Simulation summary

1. tetragonal GaFeCoO<sub>4</sub> (P4<sub>1</sub>22): r2SCAN+U volume 10.5 Å³ per atom
2. Sr5La2V2O11 (I4/mmm): r2SCAN+U formation energy -3.12 eV per atom
3. LiCaH3 (Pnma): r2SCAN meta-GGA volume 10.3 Å³ per atom
4. cubic MoTl<sub>2</sub>SiF<sub>6</sub> (Fm-3m): HSE06 hybrid DFT calculated band gap 0.54 eV
5. cubic AuAgLa<sub>2</sub> (Fm-3m): DFT (PBE) formation energy -0.53 eV per atom
6. Cr3O4 (Immm): r2SCAN+U largest atomic moment 2.72 μB, magnetisation 0.00 T, size of the spin polarisation at Fermi level 0.0 %, lead of parallel spins over the best other order -88 meV per magnetic atom
7. cubic AlSr<sub>2</sub>AsO<sub>6</sub> (Fm-3m): GW (G0W0@r2SCAN) calculated band gap 4.19 eV
8. CrVTeBr3 (Pmc21): r2SCAN+U+rVV10 magnetisation 0.45 T, lead of parallel spins over the best other order 17 meV per magnetic atom